Computed values

monoclinic BaCuBiS₃ (space group P2₁/m) was studied in r²SCAN, where its shortest distance from S to its first shell of neighbours equals 2.364 Å and its longest distance from S to its first shell of neighbours equals 3.204 Å. Within HSE06+D3, monoclinic sulfur (space group C2/c) is found to have a shortest distance from S to its first shell of neighbours of 2.021 Å and a longest distance from S to its first shell of neighbours of 2.055 Å. triclinic TeS (space group P1) (under 0.5 GPa pressure) was studied in GGA-PBEsol (remark: doubtful), where its shortest distance from S to its first shell of neighbours equals 2.098 Å. Within r²SCAN+D3(BJ), monoclinic HfTaS₂Se₂ (space group C2/m) is found to have a shortest distance from S to its first shell of neighbours of 2.486 Å and a longest distance from S to its first shell of neighbours of 2.528 Å. Within r²SCAN, scotlandite (lead sulfite) is found to have a shortest distance from S to its first shell of neighbours of 1.530 Å and a longest distance from S to its first shell of neighbours of 1.538 Å. monoclinic Cu₂V₂Se₃S₃ (space group Pm) was studied in r²SCAN+D3(BJ), where its shortest distance from S to its first shell of neighbours equals 2.296 Å and its longest distance from S to its first shell of neighbours equals 2.390 Å. TeSO4 (space group C2/c) was studied in HSE06+D3, where its shortest distance from S to its first shell of neighbours equals 1.426 Å and its longest distance from S to its first shell of neighbours equals 1.426 Å. Within HSE, monoclinic Ge₆SSe₄Te (space group Cm) is found to have a shortest distance from S to its first shell of neighbours of 2.501 Å and a longest distance from S to its first shell of neighbours of 3.240 Å. Within HSE06+D3, monoclinic InSH (space group Pm) is found to have a shortest distance from S to its first shell of neighbours of 2.515 Å and a longest distance from S to its first shell of neighbours of 2.515 Å. Within r²SCAN, monoclinic Ge₄Sn₄S₂Te₅Se (space group P2/m) (+1.5% (001) biaxial strain) (remark: doubtful) is found to have a shortest distance from S to its first shell of neighbours of 2.788 Å.